## C$_{12}$Cd$_{11}$GaN$_{24}$ in C2/m
B3LYP results
volume: 13.7 Å³/atom

## Ge$_{6}$Y$_{5}$ in Cmmm
r²SCAN results
volume: 22.3 Å³/atom